First-principles data

Calculations on the reaction Ru(chd)(CO)3 → Ru(chd)(CO)2* + CO (Ru(chd)(CO)3 = tricarbonyl(1,3-cyclohexadiene)ruthenium) at a full inhibitor layer of acetic acid (bound by AcOH + OH* → C2H3O2* + H2O; 0.7 per nm²) on methylated amorphous SiO2 (a model of SiOCH), with 2.8 Si-CH3 and 1.4 OH per nm² (1.45 nm² cell, gas at 10 Pa) with transition-state theory on HSE06-D3(BJ)//r2SCAN+rVV10 (remark: not checked against measurements; one patch of a glass that a learned potential made; the slab may have a lower form; with estimated vibrations) yield an E_a for desorption of the gaseous product (Arrhenius, 250 °C) of 0.23 eV and a log10 of the desorption rate constant of the gaseous product in s⁻¹ at 250 °C of 12.4.